DFT results

Nb2 Pd1 S6 (C2/m, No. 12), Br_{S} defect (site 2 of 3), sublattice concentration 1/18 by rVV10 -> density of states within about 0.4 eV of the Fermi level 0.200 states/eV per atom
Co4 Sb2 Sc1 (P4₂/mnm, No. 136), Lu_{Sc} defect, sublattice concentration 1/4 by GGA-PBEsol -> density of states within about 0.4 eV of the Fermi level 1.201 states/eV per atom, spin polarisation near the Fermi level -21.53 %, net spin moment of the cell 11.57 μB, largest spin moment on one atom 0.767 μB